Computed values

r²SCAN+rVV10 gives TaWCr2 (space group Fm-3m) a calculated E$_{gap}$ of 0.00 eV.
HSE predicts that the Ti-Cr-Ga compound Ti$_{4}$CrGa$_{3}$ (space group #139) has a calculated E$_{gap}$ of 0.00 eV.
GGA-PBEsol predicts that the (001) face of Nb-Rh compound NbRh$_{8}$ (space group #139) (7.6 Å thick) has a calculated E$_{gap}$ of 0.00 eV.
GGA-PBEsol gives the (110) face of Nb-Pt compound NbPt$_{2}$ (space group #139) (9.6 Å thick) a calculated E$_{gap}$ of 0.00 eV.
HSE predicts that the (11$\bar{2}$0) face of rubidium potassium cadmium phosphide Rb$_{2}$K$_{2}$CdP$_{2}$ (space group #166) (5.8 Å thick) has a calculated E$_{gap}$ of 0.95 eV.
HSE gives the (100) surface of La2Ag2O5 (space group C2/m) (6.1 Å film) a calculated E$_{gap}$ of 0.00 eV.
HSE gives the ordered InAs$_{0.2}$Sb$_{0.8}$ (100) surface (space group #82) (20.3 Å thick) a calculated E$_{gap}$ of 0.91 eV.
DFT-LDA gives Sn$_{2}$PbGe$_{2}$STe$_{4}$ (space group #1) (remark: doubtful: the gap is so narrow that the bands may be crossed or inverted) a calculated E$_{gap}$ of 0.10 eV.
GGA-PBEsol gives the (100) face of Ba-Au-Sn compound BaAu$_{2}$Sn$_{2}$ (space group #129) (9.5 Å thick) a calculated E$_{gap}$ of 0.00 eV.
HISS predicts that the Zn$_{2}$SiF$_{8}$ (100) surface (space group #12) (8.7 Å thick) has a calculated E$_{gap}$ of 7.67 eV.
HSE gives the (100) surface of ScCoNiGe2 (space group I-4m2) (5.7 Å film) a calculated E$_{gap}$ of 0.00 eV.
r²SCAN+D3(BJ)-ATM gives an ultrathin sheet of RhTeBr (space group #12) (1-layer slab) a calculated E$_{gap}$ of 1.32 eV.